Formula  Space group  System  Functional  Remark  Surface energy [J/m2]  experiment
PbCdSSe(11-20) slab  R3m, #160  8.2 Å thick film  DFT-PBEsol  -  0.39  -
maslovite (PtBiTe)  -  (001)-oriented surface, 6.8 Å thick film  optB88-vdW  doubtful: it includes the strain energy of another functional's geometry  0.60  -
epsilon-indium sulfide(10-11) slab  -  8.2 Å thick film  DFT-PBE  -  0.06  -
zinc-blende indium phosphide(110) slab  -  12.6 Å thick film  PBEsol+D3  doubtful: it includes the strain energy of another functional's geometry  0.83  surface energy = 0.86 J/m² (single crystal, (110) face, indentation bend fracture)
KYS₂(11-20) slab  R-3m, #166  10.1 Å thick film  revPBE  doubtful: it includes the strain energy of another functional's geometry  0.59  -
AgTlSe(010) slab  Pnma, #62  4.6 Å thick film  DFT-PBEsol  -  0.29  -
brookite TiO2  Pbca  (010) surface, 13.9 Å film  PET-OMat-S (machine-learned potential)  -  0.83  TiO2 (brookite, Pbca): mean surface energy = 1 J/m² (calorimetry)
TiCoCuAl(110) slab  Pmm2, #25  8.7 Å thick film  SevenNet-l3i5 (machine-learned potential)  -  1.37  -
rock-salt lead telluride(001) slab  Fm-3m, #225  16.1 Å thick film  DFT (LDA)  -  0.32  -
TiSi  Cmmm  (100) surface, 7.2 Å film  PET-OMAD-S (machine-learned potential)  -  1.65  -
β-silicon nitride(0001) slab  -  4.4 Å thick film  DFT (LDA)  doubtful: it includes the strain energy of another functional's geometry  3.24  Si3N4 (phase not stated): mean surface energy = 1.8 J/m² (powder, clean, not oxidised)
MnRhP₄(110) slab  P2/m, #10  9.7 Å thick film  DFT-r2SCAN  doubtful: it includes the strain energy of another functional's geometry  1.33  -